| formula | case | theory | remark | molecular adsorption energy (negative if bound) [eV] |
|---|---|---|---|---|
| a-SiO₂ (4.1 OH/nm²) | Mo(CO)6 adsorbed on a full inhibitor layer of pivalic acid (bound by tBuCOOH + OH* → C5H9O2* + H2O; 2.8 per nm²), surface cell area 1.45 nm² | ωB97M-V//r²SCAN+rVV10 | not checked against measurements; one patch of a glass that a learned potential made; the slab has a lower form | -0.60 |